At the PBEsol ΔSCF on r²SCAN+rVV10 geometries level, a surface Mo atom (bonded to 10 Mo, and to O and C of the adsorbate; level with the adsorbate-free surface's top heavy atom; one of 3 alike) beside intact adsorbed tricarbonyl(2,3-dimethylbutadiene)ruthenium on uncovered (110) face of molybdenum (adsorption density 0.89 nm⁻²) (remark: its lab check passed, but had no case like this; at best metastable, as a reacted form is lower) shows a BE(Mo 3d5/2) relative to the Fermi edge with single-line experimental calibration of 227.84 eV and a XPS chemical shift of Mo 3d5/2 from the substrate component of -0.06 eV.